{"compound": "near-interface H interstitial in HfO2/Ge(001)", "system": "3.8 Å into the amorphous HfO2 from interface 1, the upper (001) face of Ge against HfO2, bonded to 1 O at charge +1, bonded to 3 Hf at charge -1", "method": "HSE06 hybrid DFT", "remark": "one site in one model; one charge is only metastable; includes a wider rearrangement of the stack; its rebonding leaves an atom further out short of a bond; its depth differs with its charge; this method missed its lab check; includes rebonding", "mass-weighted displacement ΔQ between the charge states (+1/0) [amu^½ Å]": 22.1}
{"compound": "HfZrO4", "space_group": "Pc", "system": "substitutional carbon impurity at the oxygen site (C_O), O site, 2 Hf + 2 Zr neighbours at a mean 2.19 Å, net moment 0 μB at charge +2 and 1 μB at charge +1, metastable form at charge +2", "method": "HSE06 hybrid DFT", "remark": "one charge is never the lowest (negative U)", "mass-weighted displacement ΔQ between the charge states (+2/+1) [amu^½ Å]": 3.15, "largest displacement of an atom between the charge states (+2/+1) [Å]": 0.26}
{"compound": "diamond (C)", "system": "cadmium at a substitutional site (Cd_C), M_tot = 1 μ_B at q = -1, M_tot = 0 μ_B at q = -2", "method": "r2SCAN meta-GGA", "mass-weighted displacement ΔQ between the charge states (-1/-2) [amu^½ Å]": 0.56, "largest displacement of an atom between the charge states (-1/-2) [Å]": 0.04}
{"compound": "anatase TiO2", "space_group": "I41/amd", "system": "substitutional copper impurity at the titanium site (Cu_Ti), M_tot = 2 μ_B at q = -1, M_tot = 1 μ_B at q = -2", "method": "HSE06 hybrid DFT", "mass-weighted displacement ΔQ between the charge states (-1/-2) [amu^½ Å]": 2.33, "largest displacement of an atom between the charge states (-1/-2) [Å]": 0.30}
{"compound": "diamond cubic Si", "space_group": "Fd-3m", "system": "Al on Si's site next to Se on Si's site, net spin 0 μB at charge +1 and 1 μB at charge 0", "method": "HSE06 hybrid DFT", "mass-weighted displacement ΔQ between the charge states (+1/0) [amu^½ Å]": 0.90, "largest displacement of an atom between the charge states (+1/0) [Å]": 0.08}
{"compound": "4H-SiC", "system": "vacancy–hydrogen complex (V_Si–H_i), Si_k site, net magnetic moment 1 μB when the charge is -2 and 0 μB when it is -3", "method": "HISS", "mass-weighted displacement ΔQ between the charge states (-2/-3) [amu^½ Å]": 0.80, "largest displacement of an atom between the charge states (-2/-3) [Å]": 0.08}
{"compound": "low quartz (SiO2)", "system": "nitrogen–lithium complex (N_O–Li_i), M_tot = 1 μ_B at q = -1, M_tot = 0 μ_B at q = -2, metastable state at q = -2", "method": "HSE06 hybrid DFT", "remark": "one charge is never the lowest (negative U); the pair isn't bound at some charges", "mass-weighted displacement ΔQ between the charge states (-1/-2) [amu^½ Å]": 4.92, "largest displacement of an atom between the charge states (-1/-2) [Å]": 0.60}
{"compound": "interstitial H near the interface of SiO2 on Si0.75Ge0.25(110) strained to Si", "system": "9.4 Å into Si0.75Ge0.25 from interface 2, bonded to 1 Ge + 1 Si at charge +1 and to 1 Si at charge -1", "method": "HSE06 hybrid DFT", "remark": "one site in one model; includes a wider rearrangement of the stack; its depth differs with its charge; this method missed its lab check; includes rebonding", "mass-weighted displacement ΔQ between the charge states (+1/-1) [amu^½ Å]": 23.9}
{"compound": "O_i near the a-HfO2/a-SiO2 interface", "system": "in a-HfO2 1.0 Å from interface 2, nearest neighbours 2 Hf + 1 O when q = +2, 2 Hf + 1 Si when q = -2", "method": "HSE06 hybrid DFT", "remark": "one site in one model; the defect moves or rebonds away from this site; not converged with the cell's size; this method missed its lab check; includes rebonding", "mass-weighted displacement ΔQ between the charge states (0/-2) [amu^½ Å]": 20.9}
{"compound": "interstitial O defect in the near-interface region of an amorphous HfO2/monolayer WSe2 stack", "system": "0.1 Å into the monolayer WSe2 from interface 1, bonded to 1 Hf + 1 Se at charge 0, bonded to 3 Hf at charge -2", "method": "HSE06+D3(BJ)", "remark": "one site in one model; one charge is only metastable; includes a wider rearrangement of the stack; the defect moves or rebonds away from this site; not converged with the cell's size; its depth differs with its charge; this method missed its lab check; includes rebonding", "mass-weighted displacement ΔQ between the charge states (0/-2) [amu^½ Å]": 31.4}
{"compound": "zinc blende SiGe", "system": "substitutional zinc impurity at the silicon site (Zn_Si), alloy with ordered site occupancy, spin-only moment 2 μ_B at charge state 0, 1 μ_B at charge state -1", "method": "r2SCAN meta-GGA", "remark": "the spin is unsure; depends on the cell's size", "mass-weighted displacement ΔQ between the charge states (0/-1) [amu^½ Å]": 0.69, "largest displacement of an atom between the charge states (0/-1) [Å]": 0.02}
{"compound": "bixbyite In2O3", "space_group": "Ia-3", "system": "substitutional arsenic impurity at the oxygen site (As_O), M_tot = 0 μ_B at q = +3, M_tot = 1 μ_B at q = +2, metastable state at q = +3", "method": "HISS", "remark": "it has rearranged away from the named sites; one charge is never the lowest (negative U)", "mass-weighted displacement ΔQ between the charge states (+3/+2) [amu^½ Å]": 7.14, "largest displacement of an atom between the charge states (+3/+2) [Å]": 1.11}
{"compound": "Zn_Hf near the a-HfO2/a-InGaZnO4 interface", "system": "z = 0.5 Å into a-HfO2 (z = 0 at interface 2), bonding neighbors: 8 O", "method": "HSE06 hybrid DFT", "remark": "one site in one model; involves a charge at which the stack's own anions bond to each other; not converged with the cell's size; this method missed its lab check; includes rebonding", "mass-weighted displacement ΔQ between the charge states (0/-2) [amu^½ Å]": 18.1}
{"compound": "cubic Y2O3", "system": "substitutional zinc impurity at the yttrium site (Zn_Y), at the Y site with 6 O neighbors (average distance 2.28 Å), spin moment 3 μB in the +2 charge state and 2 μB in the +1 charge state, with the +1 charge state in a metastable structure", "method": "HISS", "remark": "the same atoms are lower as another defect; the spin is unsure", "mass-weighted displacement ΔQ between the charge states (+2/+1) [amu^½ Å]": 3.09, "largest displacement of an atom between the charge states (+2/+1) [Å]": 0.18}
{"compound": "α-GaN", "system": "vacancy–fluorine complex (V_Ga–F_i), M_tot = 1 μ_B at q = -1, M_tot = 0 μ_B at q = -2", "method": "HISS", "mass-weighted displacement ΔQ between the charge states (-1/-2) [amu^½ Å]": 1.98, "largest displacement of an atom between the charge states (-1/-2) [Å]": 0.23}
{"compound": "wurtzite AlN", "system": "silicon–vacancy complex (Si_Al–V_N), M_tot = 1 μ_B at q = -1, M_tot = 0 μ_B at q = -2, metastable state at q = -2", "method": "HISS", "remark": "one charge is never the lowest (negative U)", "mass-weighted displacement ΔQ between the charge states (-1/-2) [amu^½ Å]": 1.30, "largest displacement of an atom between the charge states (-1/-2) [Å]": 0.13}
{"compound": "Si2N2O", "space_group": "Cmc21", "system": "Sc on Si's site, net spin 2 μB at charge +1 and 1 μB at charge 0", "method": "DD-r²SCAN", "mass-weighted displacement ΔQ between the charge states (+1/0) [amu^½ Å]": 1.29, "largest displacement of an atom between the charge states (+1/0) [Å]": 0.13}
{"compound": "near-interface O interstitial in HfO2/Si(001)", "system": "0.7 Å into the Si from interface 1, the upper (001) face of Si against HfO2, bonded to 2 Si at charge 0, bonded to 1 Hf + 2 Si at charge -2", "method": "HSE06 hybrid DFT", "remark": "one site in one model; one charge is only metastable; this method missed its lab check; includes rebonding", "mass-weighted displacement ΔQ between the charge states (0/-2) [amu^½ Å]": 15.8}
{"compound": "alpha-Al2O3", "space_group": "R-3c", "system": "substitutional technetium impurity at the aluminum site (Tc_Al), M_tot = 1 μ_B at q = -1, M_tot = 0 μ_B at q = -2", "method": "HISS", "mass-weighted displacement ΔQ between the charge states (-1/-2) [amu^½ Å]": 1.47, "largest displacement of an atom between the charge states (-1/-2) [Å]": 0.10}
{"compound": "interstitial H near the interface of Hf0.5Zr0.5O2/SiO2 on Si(001)", "system": "2.3 Å into the amorphous Hf0.5Zr0.5O2 from interface 2, the first interface of SiO2 with Hf0.5Zr0.5O2, bonded to 1 O at charge +1, bonded to 2 Hf at charge -1", "method": "HSE06 hybrid DFT", "remark": "one site in one model; a metastable level; includes a wider rearrangement of the stack; the H stays a proton, with its electrons on the stack's own atoms; this method missed its lab check; includes rebonding", "mass-weighted displacement ΔQ between the charge states (0/-1) [amu^½ Å]": 16.1}
{"compound": "InGaZnO4", "space_group": "P2/m", "system": "Al on Zn's site next to a vacancy of Zn, with its cations ordered, net spin 1 μB at charge 0 and 0 μB at charge -1", "method": "HISS", "remark": "one charge is never the lowest (negative U)", "mass-weighted displacement ΔQ between the charge states (0/-1) [amu^½ Å]": 3.98, "largest displacement of an atom between the charge states (0/-1) [Å]": 0.27}
{"compound": "As vacancy near the interface of pseudomorphic In0.5Al0.5As on In0.5Ga0.5As(001)", "system": "3.7 Å from interface 1 on the In0.5Ga0.5As side, at a site with 2 Ga and 2 In nearest neighbours", "method": "HSE06 hybrid DFT", "remark": "one site in one model; one charge is only metastable; the defect moves or rebonds away from this site; not converged with the cell's size; this method missed its lab check; includes rebonding", "mass-weighted displacement ΔQ between the charge states (-1/-3) [amu^½ Å]": 12.7}
{"compound": "monoclinic HfO2", "system": "fluorine–lutetium complex (F_O–Lu_Hf), 3-fold Hf-coordinated O site, mean distance 2.08 Å, total magnetic moment 1 μB for q = +1 and 0 μB for q = 0", "method": "HSE06 hybrid DFT", "mass-weighted displacement ΔQ between the charge states (+1/0) [amu^½ Å]": 3.26, "largest displacement of an atom between the charge states (+1/0) [Å]": 0.17}
{"compound": "tetragonal SrTiO3", "space_group": "I4/mcm", "system": "substitutional silver impurity at the titanium site (Ag_Ti), M_tot = 0 μ_B at q = +1, M_tot = 1 μ_B at q = 0", "method": "HISS", "remark": "the same atoms are lower as another defect; one charge is never the lowest (negative U); depends on the cell's size; may include a distortion of the host itself", "mass-weighted displacement ΔQ between the charge states (+1/0) [amu^½ Å]": 2.02, "largest displacement of an atom between the charge states (+1/0) [Å]": 0.16}